Calculated properties

Ru(0001)-(1×1)-H with H in all fcc hollows, surface Ru atom (bonded to 4 H and 9 Ru, and to Si of the adsorbate; 0.3 Å above the adsorbate-free surface's top heavy atom; one of 2 alike) beside intact adsorbed SiH2(NHtBu)2, areal coverage of 0.63 per square nanometer; r2SCAN on r2SCAN+rVV10 geometries (remark: at best metastable, as a reacted form is lower); Bader atomic charge q(Ru) in the electronic ground state: 0.08 e; Q_Bader of Ru (final state, incl. core-hole charge): -0.22 e